Al(CH3)3Cl* dissociation into Al(CH3)2Cl* and CH3* on Ru(0001)
functional: harmonic transition-state theory on r2SCAN+rVV10//rev-vdW-DF2
remark: the same calculation in rev-vdW-DF2 missed its lab check on barriers; the path may not begin at the reactant's pose; only an estimate, as no saddle converged; further bonds break past the saddle
log10 of the site-normalized backward rate constant in s⁻¹ at unit coverages, 300 °C: 0.6

transfer of one hydrogen atom from adsorbed CHOH to the Mo/N-terminated β-Mo2N(001) surface to leave adsorbed COH
functional: harmonic transition-state theory on rev-vdW-DF2
remark: this method missed its lab check on barriers; only an estimate, as no saddle converged
log10 of the site-normalized backward rate constant in s⁻¹ at unit coverages, 300 °C: 5.2

Al(CH3)Cl* dissociation into AlCl* and CH3* on Mo(110)
functional: harmonic transition-state theory on r2SCAN+rVV10//rev-vdW-DF2
remark: the same calculation in rev-vdW-DF2 missed its lab check on barriers
log10 of the site-normalized backward rate constant in s⁻¹ at unit coverages, 300 °C: 3.4

the reaction CH2CH2I* → C2H4* + I* on Rh(111)
functional: harmonic transition-state theory on rev-vdW-DF2
remark: this method missed its lab check on barriers; no saddle, as the path falls straight to the products; a reactant or product has no intact minimum
log10 of the site-normalized backward rate constant in s⁻¹ at unit coverages, 300 °C: -0.5

HF* + O* → OH* + F* on an Si-terminated tetragonal-phase WSi2(112) slab
functional: harmonic transition-state theory on rev-vdW-DF2
remark: this method missed its lab check on barriers; the saddle is mainly another motion than the bond's breaking
log10 of the site-normalized backward rate constant in s⁻¹ at unit coverages, 300 °C: -2.7

conversion of adsorbed Al(CH3)2Cl2 and adsorbed CoCl into adsorbed Al(CH3)Cl2 and adsorbed Co(CH3)Cl on Al/Co-terminated CoAl(110)
functional: harmonic transition-state theory on RPBE//rev-vdW-DF2
remark: further bonds break past the saddle
log10 of the site-normalized backward rate constant in s⁻¹ at unit coverages, 300 °C: 9.4

H transfer from adsorbed SiH4 to the surface, leaving adsorbed SiH3, on Si-terminated C54-TiSi2(111) already bearing 3.7 N(CH3)2 per square nanometer, 1.36 nm² cell
functional: harmonic transition-state theory on rev-vdW-DF2
remark: this method missed its lab check on clean surfaces' barriers; the barrier may be far too high, as the top wasn't joined to the reactant; no saddle, as the path falls straight to the products
log10 of the site-normalized backward rate constant in s⁻¹ at unit coverages, 300 °C: 5.8
log₁₀ of the reaction probability per gas-surface collision at 300 °C, without blocking by the layer: -5.6

CH3NCH2(ads) → CH3NCH(ads) + H(ads) on Al-terminated Al3Ta(110)
functional: harmonic transition-state theory on RPBE//rev-vdW-DF2
remark: a lower minimum than the products' lies just after the saddle
log10 of the site-normalized backward rate constant in s⁻¹ at unit coverages, 300 °C: 6.9

the reaction Cu(C2H5)* → Cu* + C2H5* on Al-terminated θ-CuAl2(001)
functional: harmonic transition-state theory on RPBE//rev-vdW-DF2
remark: the surface itself rearranges
log10 of the site-normalized backward rate constant in s⁻¹ at unit coverages, 300 °C: 8.8

the reaction SiFI2* → SiFI* + I* on Ni-terminated δ-Ni2Si(100) (axes b < a < c)
functional: harmonic transition-state theory on r2SCAN+rVV10//rev-vdW-DF2
remark: the same calculation in rev-vdW-DF2 missed its lab check on barriers; an adsorbate has partly split; no saddle, as the path falls straight to the products
log10 of the site-normalized backward rate constant in s⁻¹ at unit coverages, 300 °C: 4.9

SiHOCH3(ads) → SiOCH3(ads) + H(ads) on Si-terminated TaSi2(10-12)
functional: harmonic transition-state theory on rev-vdW-DF2
remark: this method missed its lab check on barriers
log10 of the site-normalized backward rate constant in s⁻¹ at unit coverages, 300 °C: 11.1

H abstraction from adsorbed SiH3OC(CH3)(CHC(CH3)(O)), giving SiH2OC(CH3)(CHC(CH3)(O))* + H*, on Ir(111)
functional: harmonic transition-state theory on RPBE//rev-vdW-DF2
remark: a pose with a barely broken bond is lower; the barrier may be far too high, as the path may not begin at the reactant's lowest pose; it probably has a faster way to split; no saddle was found on the path; further bonds break past the saddle
log10 of the site-normalized backward rate constant in s⁻¹ at unit coverages, 300 °C: -0.8